gas-phase reaction Rh(Me-amd)(CO)2 + NH3 → Rh(NH2)(CO)2 + HMe-amd, Me-amd: N,N'-dimethylacetamidinato
functional: CCSD(T)//PBE0-D3(BJ)
remark: not checked against measurements
reaction enthalpy ΔHr at T = 298 K: 138.9 kJ/mol

process MoHF3(g) + e⁻ → MoF3(g) + H⁺(g) + 2e⁻
functional: ωB97M-V//ωB97X-D3(BJ)
remark: not checked against measurements
thermodynamic energy threshold E_thr at 0 K: 15.89 eV

self-trapped holes (a peroxide at charge +2) in amorphous InGaZnO4, on atoms within a few Å of an O site at the top of the valence band, originally bonded to Zn at 1.97 Å, Ga at 1.99 Å, In at 2.13 Å, Zn at 2.16 Å, Fermi level at the conduction band minimum, against the perfect film
functional: DD-PBE0
remark: a learned potential made the glass; not checked against measurements, and a related check on crystals missed; a single hole may be bound too weakly; one site in one model
formation energy of the defect in the +1 charge state: 2.63 eV

bare (111)-oriented copper surface, surface Cu atom (bonded to 9 Cu, and to Cl of the adsorbate; level with the adsorbate-free surface's top heavy atom; one of 3 alike) beside the adsorbed product of the step SiH2Cl2 → SiH2Cl* + Cl*, surface coverage 1.14 nm⁻²
functional: r2SCAN ΔSCF on r2SCAN+rVV10 geometries
remark: its lab check passed, but had no case like this; the product may have lower forms
binding energy Eb of the copper 2p3/2 level with respect to the Fermi energy after calibration to one experimental line: 932.60 eV
Cu 2p3/2 BE shift from the substrate signal: -0.21 eV
initial-state component of the Cu 2p3/2 binding energy shift with respect to the substrate line: -0.35 eV
final-state component of the Cu 2p3/2 CLS (referenced to the substrate line): 0.14 eV

β-gallium sesquioxide, Pt_Ga, 1×10²⁰ cm⁻³ defects of charge +1 on octahedral gallium sites, free-carrier scattering omitted, a axis longest and b shortest
functional: PBEsol (partly with r2SCAN force constants) + T-matrix and Boltzmann transport
remark: the same calculation in r2SCAN missed its lab check on dopants that give free carriers; the defect's scattering is probably a little low
lattice thermal conductivity along the a axis at 300 K: 11.5 W/(m K)
lattice contribution to the thermal conductivity along [010] at 300 K: 18.9 W/(m K)
κph (⊥ ab, T = 300 K): 15.0 W/(m K)

cubic IrAl [Pm-3m], free-standing [110] nanowire (d = 1.21 nm), 36 atoms per unit cell, composition Al18Ir18
functional: r2SCAN
remark: not checked against measurements; magnetic here, unlike the bulk, perhaps spuriously
excess energy with respect to bulk at 0 K: 0.777 eV/atom
excess energy per unit nominal surface area at 0 K: 2.80 J m-2

amorphous hydrogenated silicon carbonitride (a-SiCN:H) containing 39 at.% hydrogen (Si36N22C28H54 model), reaction Si-CH3 + H2 → Si-H + CH4 of one molecule with one Si-CH3 bond, unreacted host alone, ahead of attack on Si (linked to 2 N, 2 C) with C leaving (linked to 3 H, 1 Si, at 107°/111°/115° to the bond), for one representative linkage of 1.87 Å
functional: r2SCAN+rVV10
remark: the glass is a bond-switching model
QTAIM charge of the attacked Si center: 2.91 e
Bader effective charge of the departing C atom: -0.72 e

cubic Si (elemental silicon) [Fd-3m], Si knock-on, [-1 -0.48 0.9] recoil in a 144-atom cell at 0 K, 4-fold Si coordination, launched 16° from the vector to a bonded neighbour, initial line of flight passing 0.7 Å from the Si atom 2.3 Å ahead
functional: r2SCAN molecular dynamics
remark: not checked against measurements; may be too low, as the damage wasn't relaxed; from the kinematics of one head-on collision with a free atom
threshold Xe ion energy for any lasting displacement damage: 23.6 eV
minimum incident electron energy to transfer the threshold displacement energy (any surviving defect): 153 keV

ZnTe [F-43m], Lomer edge dislocation, Burgers vector 1/2⟨110⟩, line along ⟨110⟩, glide plane (001), lowest core structure found, dipole array with cores 21 Å apart
functional: r2SCAN
remark: the same calculation in HSE06 missed its lab check; the crystal between the cell's cores is strongly sheared
E_HOMO − E_VBM(bulk) over both dislocation cores, with bulk Eg = 1.8 eV: 0.84 eV
energy of the lowest empty state with respect to the top of the bulk valence band, taken over both cores, at a bulk energy gap of 1.8 eV: 1.01 eV

Ge(SiH3)(OH)2-SiH3 cluster model of SiGe at the first transition state of germanium–silicon bond scission by H2F3⁻ in water, 3 further explicit waters, etchant at 1 mol/L, direct path with no adduct; at this point: Ge-F forms, Ge-Si breaks and H transfer
functional: ωB97M-V/SMD//B3LYP-D4
WBI(Ge–Si_leaving): 0.08
partial charge on the central Ge from IAO population analysis: 1.33 e
leaving-silicon IAO charge: -0.28 e
Wiberg bond index of the forming Ge–F bond: 0.56

one Ca atom on free-standing graphene with a trivacancy
functional: rev-vdW-DF2 on r2SCAN+rVV10 geometries
remark: not checked against measurements; leaving the opening costs more
through-plane migration barrier across the sheet from the landing site: 2.06 eV

the gas-phase reaction YCp3(NHMe2) → YCp3 + HNMe2
functional: ωB97M-V//PBE0-D3(BJ)
remark: not checked against measurements
bond dissociation enthalpy at 298 K: 79.0 kJ/mol
ΔrG (298 K, 1 bar): 29 kJ/mol
ΔrG (500 K, 1 bar): -5 kJ/mol
ΔrG (700 K, 1 bar): -37 kJ/mol

a-Ga-Zn-O (cation ratio Ga:Zn = 1:5), O atom (bonded to 3 Zn; 1.78 Å from the defect) at interstitial H (charge -1; as a hydroxyl; nearest metals Zn at 2.4 Å, Zn at 2.4 Å, Zn at 2.6 Å, Zn at 2.6 Å and Zn at 2.7 Å)
functional: LAK on r2SCAN geometries
remark: such values missed their lab check; a learned potential made the glass; metals trap two of the electrons, and in HSE06 such forms are almost never as stable as charge +1; includes a lasting rearrangement of the glass
C_Q(¹⁷O): 4.00 MHz

4H-carborundum [P63mc], v_Si–Bi_Si pair, lowest-energy state along the hop path
functional: PBEsol
remark: a rival form or path lies close; the supercell may bias an open shell's anisotropy; not checked against measurements
minimum principal component of the elastic dipole tensor, charge state -2, Fermi level at the valence band maximum (positive for expansion): -6.8 eV
intermediate principal value of the elastic dipole tensor (positive = expansive) for charge state -2, Fermi level at the VBM: 10.0 eV
maximum principal elastic dipole, charge -2, EF − E_VBM = 0 (positive for expansion): 16.2 eV

amorphous In-Zn oxide (In:Zn = 5:1), O atom (neighbours Zn at 1.97 Å (which has 4 O), In at 2.15 Å (5 O), In at 2.19 Å (5 O), In at 2.34 Å (6 O); 2.63 Å from the defect) at an O vacancy holding two H (charge +1; as two H on metals; the missing O was bonded to 4 In and 1 Zn; nearest metals Zn at 1.9 Å, In at 2.4 Å, In at 2.6 Å, In at 2.8 Å and In at 2.8 Å)
functional: r2SCAN
remark: a learned potential made the glass; the structure isn't a minimum in HSE06; this form is never the stable one in HSE06
oxygen-17 isotropic hyperfine coupling (HFC): -16.3 MHz
smallest-magnitude ¹⁷O A-tensor principal component: -5.5 MHz
intermediate-magnitude principal value of the ¹⁷O hyperfine tensor: -5.6 MHz
principal ¹⁷O hyperfine coupling constant of largest magnitude: -37.9 MHz

wurtzite gallium mononitride, Ni_i, overall spin moment 1 μB when the defect charge is +1, 0 μB when it is 0
functional: DD-r2SCAN
remark: from an extrapolated curve; such barriers missed their lab check, and real ones can be far lower
ΔEb for electron capture, q = +1 (classical, from potential energy curves along the configuration coordinate): 0.05 eV
ΔEb for hole capture, q = 0 (classical, from potential energy curves along the configuration coordinate): 1.83 eV

the aqueous cleavage of the Si-N bond of Si(OH)F2-NHSiH3 (a cluster model of silicon nitride) by HF2⁻, 3 further explicit waters, etchant at 1 mol/L, associative path
functional: ωB97M-V/SMD//B3LYP-D4
remark: this method missed its lab check; ωB97M-V's Si-N barriers are far below those from measured etch rates
Gibbs free energy barrier at 25 °C (largest rise from the reactants or any preceding minimum): 20.2 kJ/mol
common logarithm of the transition-state theory (TST) rate per bond per second in 1 molar etchant at 25 °C: 9.3
Eyring log(k2/M⁻¹ s⁻¹) per bond at 25 °C and infinite dilution: 9.3

wurtzite-structure Al0.67Sc0.33N with 12.5% of its cation sites occupied by B, 0 GPa, one Al26Sc16B6N48 quasirandom supercell, lowest of the unconstrained ferroelectric switching paths found, 48 formula units
functional: r2SCAN+rVV10
remark: not checked against measurements
activation barrier for ferroelectric switching: 63.8 meV per formula unit

the reaction Mo(EtCp)2* + O* → Mo(cyclo[C(CHCH3)CHCHCHCH])(EtCp)* + OH* on Mo(110)
functional: harmonic transition-state theory on optB88-vdW//rev-vdW-DF2
remark: the same calculation in rev-vdW-DF2 missed its lab check on barriers; the barrier may be too low, as DFT didn't follow the whole path
log10 of the forward reaction rate per site in s⁻¹ at unit coverages and 200 °C: -8.5
log10 of the forward reaction rate per site in s⁻¹ at unit coverages and 300 °C: -4.9
log10 of the forward reaction rate per site in s⁻¹ at unit coverages and 400 °C: -2.4
log10 kb (s⁻¹ per site, unit coverages) at 300 °C: 0.7

neutral Kr atom interacting with a neutral Sb atom in vacuum, pair energy minus the sum of the isolated-atom energies, lowest state found
functional: scalar-relativistic MP2
remark: not checked against measurements
two-body interaction energy at 1.5 Å separation: 35.70 eV
two-body interaction energy at 1.6 Å separation: 25.05 eV
two-body interaction energy at 1.8 Å separation: 12.55 eV
two-body interaction energy at 2 Å separation: 6.606 eV
two-body interaction energy at 2.2 Å separation: 3.810 eV
two-body interaction energy at 2.4 Å separation: 2.527 eV

zinc blende GaN with Ca on 25% of the cation sites and Zr on 25% of the cation sites, stress-free, one quasi-random Ga24Ca12Zr12N48 cell
functional: r2SCAN+rVV10
volume/cation: 27.65 Å³

amorphous SiO2 with 4.1 OH/nm², reaction O-[C3H9Si]* + TaCl5 → O-TaCl4* + [C3H9Si]Cl at a full inhibitor layer of (dimethylamino)trimethylsilane (bound by SiMe3(NMe2) + H* → SiC3H9* + C2H7N; 2.8 per nm²), A = 1.45 nm², P = 10 Pa
functional: transition-state theory on rev-vdW-DF2//r2SCAN+rVV10
remark: not checked against measurements; an unconfirmed saddle; one patch of a glass that a learned potential made; the slab has a lower form; with estimated vibrations
lg(r_net / s⁻¹) per site, competing pathways excluded, T = 250 °C: -10.9
lg(r_net / s⁻¹) per site, competing pathways excluded, T = 400 °C: -8.2
lg(r_net / s⁻¹) per site, competing pathways excluded, T = 550 °C: -6.4

pre-reaction complex in the gas-phase reaction of MoOCl4 with cyclo[OSiH2OSiH2OSiH2] to give MoO(OSiH2OSiH2OSiH2Cl)Cl3, singlet; second reactant: a molecular model of a siloxane ring of three Si; surface modeled: silica
functional: ωB97X-D3(BJ)
silicon–chlorine distance for the bond that the reaction forms: 3.11 angstrom
Si-Cl Mayer bond order (bond formed by the reaction): 0.07

a-In-Zn-O (cation ratio In:Zn = 1:5), Zn atom (bonded to 4 O; 3.90 Å from the defect) (the lower in shift of 2 such) at interstitial H (charge -1; as H on metal; nearest metals Zn at 1.6 Å, Zn at 1.7 Å, Zn at 2.4 Å, Zn at 2.6 Å and Zn at 3.1 Å)
functional: r2SCAN
remark: not checked against measurements; a learned potential made the glass; usually not the lowest form at this charge; without the cell's charged background, about 0.2 eV higher per unit of positive charge; with the core hole its sign may differ
Zn 1s binding energy shift without final-state effects, relative to the Zn average in the defect-free film: -0.10 eV
defect-induced initial-state shift in the Zn 1s binding energy of the same atom: -0.17 eV

clean (001) surface of silicon with 2×1 periodicity, reaction SiH4(g) → SiH3* + H* (dissociative adsorption; SiH3 goes to the Ge atom and H to the Si atom) at neighbouring atoms of two dimers in one row (bare Si and bare Ge), surface cell area 2.36 nm²
functional: transition-state theory on rev-vdW-DF2//r2SCAN+rVV10
remark: r2SCAN+rVV10 missed its lab check on barriers; a state with two lone dangling bonds may have a lower, spin-polarized form
log10 k (s⁻¹) for barrier crossing from the adsorbed state, 800 °C: 10.0

hydrolysis of the Ga–N bond in the GaN cluster model GaCl2(H2O)-NH2 by H2O in aqueous solution, extra explicit H2O: 3, medium: pure water, reaction: hydrolysis
functional: r2SCAN-D4/SMD//B3LYP-D4
remark: this method missed its lab check; the change with temperature is unreliable; the metal has fewer neighbors than in many solids, so may react far more easily than its film; the metal may hold too few waters; ωB97M-V's barriers on metals are below measured ones
log10 k (Eyring, per bond, k in s⁻¹, 80 °C, pure water): 5.0
log10 k (Eyring, per bond, k in s⁻¹, 160 °C, pure water): 5.1

amorphous In-Ga-Zn-O (In:Ga:Zn = 1:1:4), O atom (bonded to 1 Ga and 2 Zn; 3.14 Å from the defect) at interstitial H (charge -1; as H on metal; nearest metals Zn at 1.7 Å, In at 1.8 Å, Zn at 2.6 Å, Ga at 3.2 Å and Zn at 3.2 Å)
functional: r2SCAN
remark: such values missed their lab check; a learned potential made the glass; usually not the lowest form at this charge
C_Q(¹⁷O): 3.65 MHz
EFG asymmetry parameter η: 0.81

formation of TiF3(OP(O)(OH)2) and Ti(OH)4 from H3PO4 and Ti(OH)3(OTiF3) in water, 1 molar in pure water, molecules treated as undissociated, explicit solvent omitted
functional: r2SCAN-D4/SMD//B3LYP-D4
remark: checked against only a few measurements
reaction free energy at 25 °C: 25.1 kJ/mol

cubic Au3Cd [Pm-3m], orientation-averaged, single crystal, diffuse surface scattering (p = 0)
functional: r2SCAN with spin–orbit coupling + a Boltzmann size-effect model
remark: not checked against measurements; its bulk resistivity comes from a calculation that missed its lab check
resistivity of a 5 nm wide square wire at 295 K: 25.4 μΩ·cm
resistivity of a 10 nm wide square wire at 295 K: 16.4 μΩ·cm
resistivity of a 20 nm wide square wire at 295 K: 11.8 μΩ·cm
resistivity of a 50 nm wide square wire at 295 K: 9.18 μΩ·cm

alpha-diarsenic tritelluride [C2/m], I_Te, 4i lattice site bonded to 3 As, mean bond length 2.82 Å, formation energies referenced to the elements in their standard phases
functional: HSE06
remark: a lower state may be missing; not checked against measurements
formation energy with the Fermi level at midgap: 0.22 eV
stable charge state q at midgap EF: 1 e
formation energy (charge +1, Fermi level at VBM): -0.16 eV
formation energy (charge -1, Fermi level at VBM): 0.71 eV

monoclinic HfZrO4 (hafnium zirconate) [Pc], Si_Hf–Ga_Hf pair, polar orthorhombic, layer-by-layer Hf/Zr ordering on (001), defect charge -1
functional: r2SCAN
remark: such values missed their lab check
initial-state chemical shift of the oxygen 1s binding energy for one atom 4.7 Å from the centre of the defect, referenced to the perfect lattice: -0.69 eV

amorphous In-Ga-Zn oxide (In:Ga:Zn = 1:1:2), metal with a share of the trapped electrons at an O vacancy (charge 0)
functional: LAK ΔSCF on r2SCAN geometries
remark: not checked against measurements; a learned potential made the glass; some sites may ionize in a larger cell; some sites aren't minima in HSE06; some sites include a lasting rearrangement of the glass
site-averaged In 3d CLS (12 In sites, site BE minus mean In BE in the defect-free film): -0.31 eV
minimum In 3d core-level binding-energy shift over 12 In sites (relative to the In mean in the defect-free film): -0.82 eV
In 3d BE shift vs. the defect-free film's In mean (highest of 12 sites occupied by In): -0.10 eV
dispersion (1 s.d.) of indium 3d core-level shifts among the 12 such sites occupied by indium: 0.23 eV